HSE06 predicts that RbAlAsH [P3m1] has a theoretical band-gap energy of 2.86 eV.
HSE06 predicts that Rh$_4$AgLi [Pmmm] has a wavenumber of the lowest-lying optical phonon at the Brillouin zone centre (negative if imaginary) of 74.71 1/cm.
PBEsol predicts that NbRu$_2$Mo$_3$ [Amm2] has a wavenumber of the lowest-lying optical phonon at the Brillouin zone centre (negative if imaginary) of 10.85 1/cm.
HSE06 predicts that InLaCuGa2 [I-4m2] has a DOS near E$_F$ (about ±0.2 eV) of 0.205 states/eV per atom.
PBEsol gives BaAgO2 [Cmmm] an atomic volume of 17.2 Å³ per atom.
HSE06 predicts that CoBi$_2$O$_6$ [P$\bar{3}$1m] (+2.4% uniaxial deformation along [0001]) has a magnetization M of 0.33 μ_B/atom.
N12 gives ScNiAl$_2$ [Cmcm] a theoretical band-gap energy of 0.00 eV.
MACE-MPA-0 (machine-learned potential) predicts that Ni$_6$InSb [P$\bar{6}$m2] has a B$_0$ of 159 GPa.